formula	symmetry	method	result
NaRhF6	R-3	LDA	magnetic moment per atom 0.25 Bohr magnetons per atom
Ca2Au2SeTeF2	P4mm	PBEsol	lowest Γ-point phonon frequency excluding acoustic modes (imaginary reported as negative) -63.31 cm⁻¹
Sr2ScAgF8	I4/mmm	PBEsol	cell volume per atom 14.2 Å3/atom
Pt5SnP	P4/mmm	vdW-DF3-opt1	cell volume per atom 15.9 Å3/atom